| compound | case | method | lattice constant a [Å] | lattice constant c [Å] | mean distance from the doped site to its 4 nearest neighbours [Å] | change in volume per atom [%] |
|---|---|---|---|---|---|---|
| stannite-type Cu$_{2}$ZnGeSe$_{4}$ | point defect $\mathrm{Fe_{Zn}}$, 1 in every 4 substituted | r2SCAN | 5.589 | 11.14 | 2.438 | -0.214 |